{"formula": "holmium aluminum silicide (Ho2AlSi2)", "sg": "#71", "xc": "DFT (r2SCAN)", "elastic constant (C44) [GPa]": 69.1, "elastic constant (C55) [GPa]": 90.5, "elastic constant (C66) [GPa]": 65.8}